Calculated properties

* GaN (wurtzite), Lu content 33.3% of cation sites, (0001) film at +2% biaxial strain, one quasi-random Ga32Lu16N48 cell: DFT-LDA (remark: the same calculation in r2SCAN+rVV10 missed its lab check) ε<sub>∞</sub> perpendicular to c 6.34, out-of-plane optical dielectric constant (parallel to c) 6.49
* (-111)-oriented monoclinic HfO<sub>2</sub> after surface hydroxylation (2.3 × 10¹⁴ terminal and 2.3 × 10¹⁴ bridging OH groups/cm²), surface O atom (bonded to 3 Hf, and to Zr of the adsorbate; 1.4 Å below the adsorbate-free surface's top heavy atom) beside the adsorbed product of the step O-H* + O-Zr(C5H5)(NMe2)2* → (O)2Zr(C5H5)(NMe2)* + HNMe2 (earlier: ZrCp(NMe2)3 binds at O-H and loses NMe2 as HNMe2), coverage 0.76 per nm²: PBEsol ΔSCF on r2SCAN+rVV10 geometries (remark: its lab check passed, but had no case like this; the product may have lower forms) O 1s binding energy (referenced to the vacuum level of the adsorbate-free surface, calibrated to one measured line) 534.95 eV, O 1s relative binding energy (substrate line set to zero) -0.39 eV
* niobium arsenide [No. 109], unsupported 0.69-nm-thick nanosheet with (100) faces, made, 4 atomic layers, with 2.4 N atoms/nm² adsorbed in an ordered layer on the top face, 300 K, current along [001]: r2SCAN meta-GGA (remark: not checked against measurements; magnetic here, unlike the bulk, perhaps spuriously; functionals differ widely on its moments) G<sub>ball</sub>/W 0.708 G₀/nm, area-normalized ballistic conductance 0.0791 ×10¹⁵ S/m², ballistic conductance per unit area relative to bulk 3.81, conductivity relative to bulk at the same constant relaxation time 1.10, relative contribution of the majority spin channel to the total ballistic conductance 49 %
* gaseous WFCl4, name: tetrachlorofluorotungsten: binary-encounter-Bethe (BEB) theory on G0W0 levels//ωB97X-D3(BJ) (remark: not checked against measurements) peak electron-impact TICS 19.1 Å², electron energy at which the ionization cross section peaks 73 eV
* zinc selenide [No. 216], arsenic on the selenium sublattice at the Se-core 30° Shockley partial dislocation, Burgers vector 1/6⟨112⟩, line along ⟨110⟩, glide plane (111), lowest core structure found, one defect per 16.0 Å of line: HSE06 on r2SCAN geometries (remark: not checked against measurements) ground-state charge of the core-segregated defect with E<sub>F</sub> at the middle of the band gap 1 e, stable q (bulk site, E<sub>F</sub> − E<sub>V</sub> = E<sub>g</sub>/2) -1 e, 0/-1 charge-state transition energy in the bulk crystal, away from the dislocation, referenced to the bulk valence band edge 0.53 eV
* α-quartz SiO2(0001) with 9.7 geminal silanols per nm², then modified (added HCl: 4.2 per nm²), recoil ejection of Cl from the surface, kick along the outward normal to the Cl atom, which has no covalent bonds to the surface and lies 1.03 Å below the highest atom, 1.44 nm² cell at 0 K, one trajectory after a recoil of 2.07 eV: r2SCAN molecular dynamics (remark: may be off, as the trajectory didn't conserve energy well) potential energy gained by the system at time 16.3 fs 0.24 eV, potential energy gained by the system at time 32.8 fs 0.52 eV, potential energy gained by the system at time 52.3 fs 0.79 eV, potential energy gained by the system at time 73.3 fs 0.93 eV, potential energy gained by the system at time 98.8 fs 1.03 eV, potential energy gained by the system at time 125.8 fs 1.02 eV
* surface step SiH<sub>3</sub>CH<sub>3</sub>(ads) → CH<sub>3</sub>(ads) + SiH<sub>3</sub>(ads) on Co/Si-terminated CoSi(100) with a preadsorbed CH<sub>2</sub>CHCH<sub>2</sub> coverage of 3.4 nm⁻², 1.17 nm² cell: harmonic transition-state theory on RPBE//rev-vdW-DF2 (remark: the layer rearranges into a higher form than its reference, and a lower one may exist; the reactant is unbound in this method, so this means little) log10 of the forward rate constant in s⁻¹ at 200 °C -3.2, log10 of the forward rate constant in s⁻¹ at 300 °C -0.5, log10 of the forward rate constant in s⁻¹ at 400 °C 1.3
* sapphire (alumina), Zr<sub>Al</sub> center, net spin 1 μB at charge 0 and 2 μB at charge -1: HISS (remark: this method missed its lab check) ε(0/−) − E<sub>v</sub> 8.08 eV, E<sub>c</sub> − ε(0/−) 1.37 eV